r2SCAN meta-GGA gives CuGePSe (R3m, No. 160) a lattice parameter a of 3.847 Å, a unit cell dimension c of 19.05 Å, a density ρ of 5.023 g/cm³, an average nearest-neighbour interatomic distance of 2.279 Å and a min. internuclear distance of 2.198 Å.

r2SCAN meta-GGA gives the Sb$_\text{Se}$ defect (site 2 of 2) in CdZnSeTe (I2$_1$2$_1$2$_1$, No. 24) (1 in every 8 substituted) a lattice parameter a of 6.073 Å, a b lattice parameter of 6.061 Å, a unit cell dimension c of 25.11 Å, an average of the 4 shortest interatomic distances from the doping site of 2.687 Å and a relative change in volume per atom of 1.050 %.

DFT (PBEsol) gives the Ir$_\text{Co}$ defect (site 2 of 3) in Mn$_3$Co$_4$Pt (P$\bar{4}$m2, No. 115) (1 in every 16 substituted) (remark: doubtful) a lattice parameter a of 3.588 Å, a unit cell dimension c of 7.117 Å, an average of the 12 shortest interatomic distances from the doping site of 2.521 Å and a relative change in volume per atom of 1.181 %.

r2SCAN meta-GGA gives Br substituting for Se (next to 4 Zn) in Cd2Zn2SSe3 (P3m1) (1 in 12) a lattice parameter a of 4.148 Å, a unit cell dimension c of 13.66 Å, an average of the 4 shortest interatomic distances from the doping site of 2.740 Å and a relative change in volume per atom of 2.304 %.

r2SCAN meta-GGA predicts that the Al$_\text{Pb}$ defect in β-PbO$_2$ (1 in every 8 substituted) has a lattice parameter a of 4.927 Å, a unit cell dimension c of 3.344 Å, an average of the 6 shortest interatomic distances from the doping site of 1.957 Å and a relative change in volume per atom of -4.613 %.

r2SCAN meta-GGA predicts that the Fe$_\text{Cr}$ defect in BaCrS$_2$ (P4/nmm, No. 129) (1 in every 8 substituted) has a lattice parameter a of 4.605 Å, a unit cell dimension c of 9.133 Å, an average of the 5 shortest interatomic distances from the doping site of 2.412 Å and a relative change in volume per atom of -0.260 %.

r2SCAN meta-GGA gives MgZnSnO$_4$ (Imma, No. 74) a lattice parameter a of 6.046 Å, a b lattice parameter of 6.230 Å, a unit cell dimension c of 8.696 Å, a density ρ of 5.524 g/cm³, an average nearest-neighbour interatomic distance of 2.021 Å and an average distance between Sn and its 6 nearest neighbours of 2.081 Å.

r2SCAN meta-GGA gives Cd substituting for Zn in Ca3Cu2Zn2Sb4 (P-3m1) (1 in 6) a lattice parameter a of 4.456 Å, a unit cell dimension c of 15.70 Å, an average of the 4 shortest interatomic distances from the doping site of 2.829 Å and a relative change in volume per atom of 0.982 %.

r2SCAN meta-GGA predicts that Ga substituting for Si (site 1 of 3) in Ge2Si3 (Imma) (16.7% Ga) has a lattice parameter a of 3.902 Å, a b lattice parameter of 3.889 Å, a unit cell dimension c of 28.26 Å, an average of the 4 shortest interatomic distances from the doping site of 2.462 Å and a relative change in volume per atom of 1.672 %.

r2SCAN+D3(BJ) gives Pt$_3$SeS$_3$Te$_2$ (P3m1, No. 156) a lattice parameter a of 3.758 Å and a unit cell dimension c of 15.08 Å.

r2SCAN meta-GGA gives the Al$_\text{Ga}$ defect (site 3 of 3) in a sheet of InGa$_3$Se$_4$ (1 in every 12 substituted) a lattice parameter a of 3.828 Å, a b lattice parameter of 6.647 Å, a distance between the outermost atomic planes of 5.068 Å, an average of the 4 shortest interatomic distances from the doping site of 2.449 Å and a relative change in area per atom of -0.083 %.

r2SCAN meta-GGA gives the Br$_\text{Te}$ defect in RbSbTe$_2$ (R$\bar{3}$m, No. 166) (1 in every 14 substituted) a lattice parameter a of 4.594 Å, a unit cell dimension c of 25.24 Å, an average of the 3 shortest interatomic distances from the doping site of 3.350 Å and a relative change in volume per atom of 1.887 %.